Simulation summary

## (110) K5TbCu8F32 surface (P422)
DFT-r2SCAN results
remark: may be polar
surface energy: 0.3 J/m²

## MnAl3Ge (Pmm2)
DFT-r2SCAN results
volume: 17 Å³ per atom

## cubic N2O4
r2SCAN+U+rVV10 results
density: 2.09 g/cm³
observed: density = 1.979 g/cm³ (solid, 78 K)

## La2NbO5 (P4/m)
DFT-r2SCAN results
remark: the magnetic order is undecided
net moment: 0.0 μB per atom

## BaCuO2 (C2)
HSE06+D3 results
net moment: 0.0 μB per atom

## Dy2MnSi (Pmma)
DFT-r2SCAN results
remark: 4f moments left out
largest atomic moment: 3.56 μB
magnetisation: 0.00 T
size of the spin polarisation at Fermi level: 0.00 %
lead of parallel spins over the best other order: -77.5 meV per magnetic atom

## Na2CoAlO4 (R-3m), (01-15) surface, no spin
DFT-r2SCAN results
surface energy: 1.2 J/m²

## Ni4Pd4Te (I4/mmm)
DFT-r2SCAN results
energy of formation: 0.0 eV per atom

## Hf3WN6 (P-1), without spin polarization
DFT-r2SCAN results
density: 10.81 g/cm³
cohesive energy: 6.98 eV/atom

## ScTi4CoPd14 (P4/mmm)
DFT-PBEsol results
shear modulus: 99 GPa
Young's modulus: 254 GPa

## CuFeIn2O5 (P-6m2)
r2SCAN+U results
gain of the lowest order found, collinear or not, over the try's own: 13.2 meV per magnetic atom
gain of a non-collinear order with the crystal held: 17.3 meV per magnetic atom
angle between the nearest spins that lie on no one line: 120 °
gain of a non-collinear order over the lowest collinear one: 13.2 meV per magnetic atom
gain of a non-coplanar order over the lowest flat or collinear one: 0.0 meV per magnetic atom
lead of the lowest order, collinear or not, over parallel spins: 207 meV per magnetic atom

## LaVS4 (P4/nbm)
r2SCAN+rVV10 results
energy of formation: -1.4 eV per atom

## Zn2HfSnW2O12 (P21212)
r2SCANh results
calculated least direct gap: 4.55 eV
calculated band gap with spin-orbit coupling: 4.48 eV
density: 8.06 g/cm³
energy above competing phases: 21 meV/atom

## FeCuAsI (P21/m)
r2SCAN+rVV10 results
energy of formation: 0.0 eV per atom

## FeRhAl2 (Pmmn)
DFT-r2SCAN results
remark: the magnetic order is undecided
net moment: 0.6 μB per atom

## Na2MgMoO4 (Pmn21)
DFT-r2SCAN results
largest atomic moment: 0.93 μB
magnetisation: 0.00 T
lead of parallel spins over the best other order: -49 meV per magnetic atom

## Hf2Mn4Zn3C3 (C2/c), double counting: fixed, bands: r2scan, kelvin: 600
r2SCAN+DMFT at 600 K with a fixed double counting, paramagnetic results
paramagnet's gap by DMFT: 0.0 eV
paramagnet's largest lasting local moment along one axis by DMFT: 0.71 μB
largest instantaneous local moment along one axis by DMFT: 2.07 μB

## Cu4Nb3WO12 (R-3)
DFT-r2SCAN results
volume: 11 Å³ per atom

## Ag2ScCl7 (C2/m)
r2SCAN+rVV10 results
calculated band gap: 0.3 eV

## ZrWTe4 (C2/m)
r2SCAN+rVV10 results
volume: 29 Å³ per atom

## Se (P41)
r2SCAN+rVV10 results
net moment: 0.0 μB per atom

## Zr6Si (Fmmm)
DFT-r2SCAN results
energy of formation: -0.3 eV per atom

## HfV6Rh (P4mm)
DFT-r2SCAN results
energy of formation: -0.2 eV per atom

## HfNbSi2 (Pbam)
DFT-r2SCAN results
volume: 17 Å³ per atom

## hexagonal Sb2Te (P-3m1)
r2SCAN+rVV10 results
density: 6.46 g/cm³
cohesive energy: 2.77 eV/atom
states at Fermi level: 0.05 per eV per atom

## Ag3Cu4O8 (P-1), double counting: following, bands: r2scan, kelvin: 600
r2SCAN+DMFT at 600 K, paramagnetic results
electronic heat capacity coefficient γ by DMFT, per formula unit: 14.4 mJ/(mol K²)
largest instantaneous local moment along one axis by DMFT: 0.85 μB

## Mn5Ga2Al (P4/mmm)
DFT-r2SCAN results
largest atomic moment: 3.76 μB
magnetisation: 0.00 T
size of the spin polarisation at Fermi level: 0.00 %
lead of parallel spins over the best other order: -75 meV per magnetic atom

## NiUO4 (I41md)
r2SCAN+U results
energy above competing phases: 27 meV/atom

## MgNi2Bi (P3)
r2SCAN+rVV10 results
density: 8.46 g/cm³
energy above competing phases: 32 meV/atom
cohesive energy: 3.67 eV/atom
states at Fermi level: 0.62 per eV per atom

## Fe3Pt8Al (P2/m)
DFT-r2SCAN results
volume: 14 Å³ per atom

## Fe4Pt3Ga (I4/mmm), (100) surface
DFT-r2SCAN results
work function: 4.4 eV

## BaInAlSi (P1)
DFT-r2SCAN results
net moment: 0.0 μB per atom